TlNbOBr4 in C2, +0.8% biaxial strain in the (010) plane by HSE06 hybrid DFT -> computed band gap 1.8 eV
Ga5AlN3P3 in P3m1, on the lattice of Ga5AlN3As3 by HSE06 hybrid DFT -> computed band gap 0.0 eV
ZnTiN2 in P3m1 by DFT (PBEsol) -> minimum optical phonon frequency ω_min at the Γ point (imaginary modes negative) 75.19 cm-1
Fe6Cu3PdNi2 in P4/mmm by DFT (PBEsol) -> volume 11 Å^3/atom
Al4ZrTi2O12 in R-3, +1.5% uniaxial strain along [11-20] by DFT (PBEsol) -> computed band gap 3.1 eV
HfSnZnN in Cmcm by DFT (PBEsol) -> electronic density of states near the Fermi level (within about 0.2 eV) 0.280 states/eV per atom
orthorhombic SiSe2, -1.5% biaxial strain in the (001) plane by r²SCAN+D3(BJ) -> longest Si bond length in the first coordination shell 2.280 angstrom, out-of-plane strain ε⊥ for the (001) orientation 0.058 %
PoPBr in P3m1 by rev-vdW-DF2 -> ΔEf -0.2 eV/atom